Computed values

[GGA-PBEsol] Hf1 O8 Ti1 Zr2 (space group Pm): cell parameter a = 6.350 Å, lattice constant b = 3.943 Å, c = 9.461 Å, crystal density = 3.763 g/cm3, average nearest-neighbor distance = 1.930 Å, interaxial angle β in the conventional cell = 90.00 degrees
[GGA-PBE] Bi1 Na1 O2 (space group C2/c), uniaxial strain ∥ [001]: +0.75%: calculated smallest direct gap = 1.155 eV
[LDA (VWN)] Mn2 Te3 (space group R-3): density of states within about 0.2 eV of the Fermi energy = 0.833 states/eV per atom, maximum local spin moment = 2.335 Bohr magnetons
[GGA-PBEsol] Ni1 Zn1 (space group P-6m2): density of states at the Fermi energy = 0.713 states/eV per atom
[DFT-LDA] As6 In7 Sb1 (space group I-4m2): ΔH_f = -0.18 eV per atom
[GGA-PBEsol] MnS (space group P63/mmc), at 2 GPa: net magnetization = 0.98 μ_B/atom
[r²SCAN] Ag1 Ta1 (space group P4/nmm): density of states within about 0.2 eV of the Fermi energy = 0.772 states/eV per atom, average electron speed at the Fermi level = 4.428 10⁵ m/s
[GGA-PBE] α′-CoFe, biaxially strained by -3.6% in the (001) plane: lowest Γ-point phonon frequency excluding acoustic modes (imaginary reported as negative) = 255.9 cm⁻¹
[MACE-MPA-0 (machine-learned potential)] Co1 Ga2 Re3 V2 (space group R3m): bulk elastic modulus = 263 GPa
[DFT-LDA] Mo1 O6 W1 (space group Pm): calculated smallest direct gap = 2.232 eV
[GGA-PBEsol] Co1 Cu2 Ti1 (space group P4mm), biaxially strained by +1.5% in the (001) plane: atomic volume = 12.3 Å3/atom
[PET-OMat-S+D3(BJ) (machine-learned potential)] H2 Mg2 O3, atomically thin sheet: lowest Γ-point phonon frequency excluding acoustic modes (imaginary reported as negative) = 138.8 cm⁻¹
[GGA-PBEsol] Si2 Ti1 Zr1 (space group P21/m): density of states within about 0.2 eV of the Fermi energy = 0.312 states/eV per atom
[DFT-LDA] Ge1 N8 Si5 (space group Pm), (010) in-plane biaxial strain of -2.4%, no out-of-plane cell relaxation (remark: doubtful): elastic strain energy = 23.83 meV/atom
[GGA-PBE] C1 Ge1 Si1 Sn1 (space group Cm): shortest center-to-vertex distance in the Si coordination polyhedron = 1.923 Å, maximum distance from Si to its first-shell neighbors = 2.050 Å
[GW (G0W0@PBEsol)] Mg1 O1, biaxially strained by +1.2% in the (001) plane: calculated E_g = 6.71 eV; vs measured: unstrained Mg1 O1 (rocksalt, Fm-3m): band gap 7.5 eV (approximate value)
[PBE+U] EuCa9Mg5As10 (space group Cm): net magnetization = 0.28 μ_B/atom
[GGA-PBEsol] Ag3 Cu3 Sn2 (space group Pmm2): ΔH_f = 0.03 eV per atom
[PBE+D3] Mg2Zn5STe6 (space group R3m): m_e* = 0.15 m₀
[GFN1-xTB (tight binding)] Ga3 In5 N8 (space group P-4), biaxially strained by +1% in the (001) plane: elastic strain energy = 1.077 meV/atom, mean in-plane stress (negative in compression) = 1.111 GPa
[SevenNet-0+D3(BJ) (machine-learned potential)] Mo2 S1 Se1 Te2 (space group P3m1), biaxially strained by -0.75% in the (0001) plane: elastic strain energy = 1.480 meV/atom, mean in-plane stress (negative in compression) = -1.486 GPa
[DFT-LDA] Cd6S5Se (space group P3m1): atomic volume = 24.5 Å3/atom
[GGA-PBE] Au1 Li1 S2 (space group C2/c): atomic volume = 20.3 Å3/atom
[GFN1-xTB (tight binding)] As1 Ga2 In1 P2 (space group Imm2), uniaxial strain ∥ [100]: -2.4%: atomic volume = 23.5 Å3/atom